Formula  Space group  System  Functional  Remark  Net spin on all the Ga atoms [electrons]  Net spin on all the In atoms [electrons]  Net spin on all the N atoms [electrons]  Net spin on all the O atoms [electrons]  Net spin on all the Zn atoms [electrons]
IGZO  P2/m  N-vacancy pair (NO–VO), Ga and Zn ordered in rows, charge 0, spin 1/2, on the O site with 2 Ga and 2 Zn at a mean 1.99 Å and the O site with 2 Ga and 2 Zn at a mean 2.03 Å, about C1 symmetry  PBEsol on HSE06 geometries  this charge is never the stable one  0.27  0.04  0.06  0.42  0.22